Calculated properties

lanthanum nickel aluminum phosphide La2Ni4AlP3 (P-4m2) / mBEEF / density of states within about 0.4 eV of the Fermi level 0.540 states/eV per atom
Mn11FePt4Pd2Ni2 (I4mm) / GGA-PBEsol (remark: doubtful) / net magnetic moment 1.87 μB/atom
strontium copper oxide SrCu2O3 (Pmmn), bromine atom occupying an oxygen lattice site (6-fold site), sublattice concentration 1/24 / HSE06 hybrid DFT (remark: doubtful: it includes the strain energy of another functional's geometry) / substitution energy 3.02 eV
La2CuO4 (Cmce), Bi substituting for Cu, 1 in 4 / r2SCAN meta-GGA / lattice constant a 5.705 Å / lattice constant b 12.97 Å / lattice constant c 5.816 Å / mean distance from the doped site to its 4 nearest neighbours 2.281 Å / change in volume per atom 12.95 %
intermetallic LaRh3Ga2 (P6/mmm), neutral vacancy on the lanthanum sublattice, 36-atom supercell, elemental reference states / HSE06 hybrid DFT (remark: doubtful: it includes the strain energy of another functional's geometry) / formation energy 3.97 eV
Sc3Ir2Sn (P4/mmm), (110) surface, 8.8 Å film / HISS+SOC / density of states within about 0.2 eV of the Fermi level 0.493 states/eV per atom
intermetallic ScPdCu2Ni2 (Imm2) / GGA-PBEsol / density of states within about 0.4 eV of the Fermi level 0.800 states/eV per atom / energy of mixing from ScPdNi4 and ScPdCu4 in the F-43m structure -10.66 meV/atom
LuCuCoP2 (I-4m2), (100) surface, 7.5 Å film / MACE-MPA-0 (machine-learned potential) / surface energy 1.30 J/m2